We ran LAK on r2SCAN geometries on an O atom (bonded to 2 In, 1 Ga and 1 Zn at 1.95 to 2.35 Å) in amorphous In-Ga-Zn oxide (In:Ga:Zn = 3:1:1) (defect-free, quenched sample 2) (remark: such values missed their lab check; a learned potential made the glass; the sign means little, as η is near 1) and found that its quadrupole coupling C_Q of ¹⁷O is -1.92 MHz.
We ran PBEsol on r2SCAN geometries on molybdenum interstitial migration in cubic titanium nitride (TiN) in Fm-3m, cubic (remark: not checked against measurements) and found that its migration barrier (in all three dimensions) is 1.23 eV and its solution energy at the highest saddle (against bulk Mo) is 11.83 eV.
When the reaction SiHBr* → SiH* + Br* on W(110) is calculated with harmonic transition-state theory on optB88-vdW//rev-vdW-DF2 (remark: the same calculation in rev-vdW-DF2 missed its lab check on barriers), the log10 of the forward rate constant in s⁻¹ (200 °C) is 9.7, the log10 of the forward rate constant in s⁻¹ (300 °C) is 10.2, the log10 of the forward rate constant in s⁻¹ (400 °C) is 10.5 and the log10 of the backward rate constant in s⁻¹ (300 °C, per site at unit coverages) is 1.8.
When the asymmetric 48.6° grain boundary (2 -5 0)/(-14 -1 8) (Σ87) in fcc Rh is calculated with r²SCAN, the radius of the largest interstitial hole, to the nearest nucleus is 2.15 Å.